DFT results

| Compound | Symmetry | Case | Method | Remark | Result | lab value |
|---|---|---|---|---|---|---|
| YAl₃N₄ | #8 | substitutional W impurity at the Y site (WY), ordered alloy | HSE | spin-orbit coupling matters here, and is left out; less sure for a partly filled d or f shell; the host's gap may be too narrow | triple donor level (3+/2+) above Ev 1.63 eV; triple donor level (3+/2+) below Ec 2.11 eV; double donor level (2+/+) above Ev 2.26 eV; double donor level (2+/+) below Ec 1.48 eV; donor level (+/0) above Ev 2.94 eV; donor level (+/0) below Ec 0.80 eV | - |
| zinc-blende BN | - | substitutional vanadium impurity at the B site, charge-state-specific ground-state geometry | r²SCAN | not checked against measurements | donor level (+/0) above Ev 1.55 eV; pressure coefficient of the (+1/0) charge transition level with respect to the valence band edge 4 meV/GPa; pressure coefficient of the energy separation from the (+1/0) level up to the CBM -1 meV/GPa | - |
| an extra In atom in amorphous Si2N2O | - | mean over cells' lowest sites | DD-PBE0 on r2SCAN geometries | not checked against measurements; a learned potential made the glass; charge or spin leaves the guest in some cells; the guest binds to a flaw of the glass in some cells | donor level (+/0) above Ev 3.86 eV | - |
| orthorhombic Ta₃N₅ | - | Mo in an interstitial position (Moᵢ) | DD-RSH-CAM | a lower state may be missing; less sure for a partly filled d or f shell; an unsure finite-size correction; a charge may not be stable; this method missed its lab check | transition level (6+/5+) above Ev 0.64 eV; transition level (6+/5+) below Ec 1.66 eV | - |
| quartz (SiO₂) | #154 | C–H defect pair (C_O–Hᵢ), charge-state-specific ground-state geometry | r²SCAN | not checked against measurements | acceptor level (0/-) above Ev 4.33 eV; pressure coefficient of the (0/-1) charge transition level with respect to the valence band edge 19 meV/GPa; pressure coefficient of the energy separation from the (0/-1) level up to the CBM 74 meV/GPa | - |
| wurtzite ZnO | - | substitutional Li impurity at the Zn site (LiZn) | r2SCAN with HSE06 band edges + a polaron self-interaction correction | may be too deep; the host's gap may be too narrow; this method missed its lab check | acceptor level (0/-) above Ev 0.37 eV; acceptor level (0/-) below Ec 2.18 eV | ZnO (P63mc): defect level above the valence band = 300 meV (for Li, acceptor, Li on Zn site, approximate), defect level above the valence band = 300 meV (for Li, shallow acceptor, approximate) |
| H adsorbed on free-standing monolayer 1T-ZrS₂ | - | - | HSE | depends on the cell's size; the carrier is lower when delocalised; the same atoms are lower as another defect; such values missed their lab check | acceptor level (0/-) above Ev 2.18 eV; acceptor level (0/-) below Ec -0.12 eV; defect level ε(0/-1) with respect to the vacuum level -4.93 eV | - |
| beta-Si₃N₄ | - | P–P defect pair (PSi–PSi), charge-state-specific ground-state geometry | DD-r2SCAN | not checked against measurements | transition level (0/2-) above Ev 5.21 eV; pressure coefficient of the (0/-2) charge transition level with respect to the valence band edge 17 meV/GPa; pressure coefficient of the energy separation from the (0/-2) level up to the CBM -3 meV/GPa | - |